First-principles data

With PBEsol, we obtain for the band of the symmetric N-H stretch of NH2 bonded to Si (one mode per cell) at the reacting site after the step NH3(g) → NH2* + H* (at two bonded surface atoms (bare Si and bare Si)) on otherwise H-covered Si(110) (1.3 nm² cell) (remark: the product may have lower forms) a mean bond distance of the stretching bonds of 1.023 angstrom.